compound, space group, functional, remark, ΔE_mix vs. P2/m Zr2GaSe4 and P2/m Zr2GaS4 [meV atom⁻¹]
Ga2 S5 Se3 Zr4, "Cm, monoclinic", MS1, doubtful: it includes the strain energy of another functional's geometry, 3.759